Calculated properties

[r²SCAN ΔSCF on r²SCAN+rVV10 geometries] hydroxylated monoclinic ZrO2(-111), with 4.5 bridging OH per nm², C atom (in C5H9O2; bonded to 3 H and C; one of 3 alike) of reacted tBuCOOH (split into C5H9O2 (on Zr) and H (on O)), coverage 0.75 per nm² (remark: its lab check passed, but had no case like this; other products may be lower): BE(C 1s) relative to E_vac of the surface prior to adsorption (single-line experimental calibration) = 289.77 eV